Within HSE06-D3(BJ)//r2SCAN+rVV10 with a ωB97M-V cluster correction, the etch step (*Si)(*SiH)2SiBr + HF(g) → (*Si)(*SiH)SiBrF + *SiH2 (HF breaking the Si-Si chain bond) on H-Si(110) surface with each top Si atom singly terminated (1.25 nm² supercell) (remark: r2SCAN+rVV10 missed its lab check on barriers) is found to have an activation barrier relative to the adsorbed reactants of 2.45 eV, a transition state energy ETS referenced to the free reactants of 2.24 eV and a reverse barrier of 1.96 eV. Within HSE06-D3(BJ)//r2SCAN+rVV10, the reaction SiHCl3(g) → SiCl3* + H* (dissociative adsorption) at neighbouring atoms of two dimers in one row (bare Ge and bare Ge) on clean Si(001)-2×1 (2.36 nm² cell) (remark: r2SCAN+rVV10 missed its lab check on barriers; a state with two lone dangling bonds may have a lower, spin-polarized form) is found to have an activation barrier relative to the adsorbed state of 0.56 eV, a relative energy of the transition state (zero = separated reactants) of -0.09 eV, a reverse barrier of 1.79 eV and an energetic span δE, max(Ej − Ei) with state j after state i of 0.56 eV. Within HSE06-D3(BJ)//r2SCAN+rVV10, the reaction O-H* + Ru(tmm)(CO)3 → O-Ru(CO)3(tmm·H)* (Ru(tmm)(CO)3 = tricarbonyl(trimethylenemethane)ruthenium) on amorphous SiO2 after drying, with exposed, strained Si and a free OH coverage of 1.4 per nm² (1.45 nm² surface unit cell) (remark: r2SCAN+rVV10 missed its lab check on barriers; a lower path may exist; one patch of a glass that a learned potential made; the saddle covers only part of the step; the saddle may be that of another motion; the slab has a lower form) is found to have an activation energy from the adsorbed state of 0.97 eV and a ΔETS (vs. separated reactants) of 0.20 eV. Within HSE06-D3(BJ)//r2SCAN+rVV10, the etch step (*N)2(*NH)Si(CH3) + HF(g) + H2O(g) → (*N)2(*NH)SiF + CH4(g) + H2O(g) (HF replacing CH3, with H2O as the proton's relay) on β-Si3N4(0001) with 6.0 NH2 and 6.0 NH per nm² (1.50 nm² cell) (remark: r2SCAN+rVV10 missed its lab check on barriers) is found to have an activation barrier relative to the adsorbed reactants of 2.14 eV, a transition state energy ETS referenced to the free reactants of 0.90 eV and a ΔE‡_rev (from an intermediate) of 3.11 eV. Within optB88-vdW//r2SCAN+rVV10, the reaction HfCp2Me2 → C12H15Hf* + H* (by C-H scission; HfCp2Me2 = bis(cyclopentadienyl)dimethylhafnium) on bare W(110) (1.13 nm² cell) (remark: r2SCAN+rVV10 missed its lab check on barriers; a higher saddle may lie on the way; a lower path may exist; the adsorbed molecule has a nearly broken bond) is found to have an activation energy from the adsorbed state of 2.30 eV. The reaction O-H* + WOCl4 → O-WOCl3* + HCl on amorphous Al2O3 with 7.2 OH per nm² (1.11 nm² cell) was studied in rev-vdW-DF2//r2SCAN+rVV10 (remark: r2SCAN+rVV10 missed its lab check on barriers; a higher saddle may lie on the way; includes a surface proton's move; one patch of a glass that a learned potential made; other bonds change too; the slab has a lower form), where its activation energy from the adsorbed state equals 0.37 eV.